Within r²SCAN+rVV10, the reaction Hf(NMe2)4 → C8H23HfN4* + H* (by C-H scission; Hf(NMe2)4 = tetrakis(dimethylamido)hafnium) at a full inhibitor layer of 1,2,4-triazole (bound by triazole → C2H3N3*; 2.7 per nm²), less one molecule per cell, on clean W(110) (supercell area of 1.48 nm²) is found to have a q_Bader of the reacting W atom at the transition state of 0.24 e, a q_Bader of the reacting C atom at the transition state of 0.14 e and a q_Bader of the reacting H atom at the transition state of -0.14 e.

Within r²SCAN+rVV10, the reaction Hf(MeCp)2Me2 → Hf(MeCp)2Me* + Me* (Hf(MeCp)2Me2 = dimethylbis(methylcyclopentadienyl)hafnium) on amorphous WO3 with an OH density of 4.1 nm⁻², as a model of native W oxide (supercell area of 1.46 nm²) (remark: one patch of a glass that a learned potential made) is found to have a q_Bader of the reacting W atom at the transition state of 3.00 e, a q_Bader of the reacting O atom at the transition state of -1.01 e, a q_Bader of the reacting Hf atom at the transition state of 2.21 e and a q_Bader of the reacting C atom at the transition state of -0.47 e.

The reaction O-WF5* + H2O → O-WF4(OH)* + HF (co-reactant's ligand exchange; following O-H* + WF6 → O-WF5* + HF; the grafted W is bonded to one O of the surface) on hydroxylated α-cristobalite SiO2(101) with 4.9 single silanols per nm² (surface supercell of 1.63 nm²) was studied in r²SCAN+rVV10, where its Bader charge of reacting W (TS) equals 3.41 e and its Bader charge of reacting F (TS) equals -0.73 e.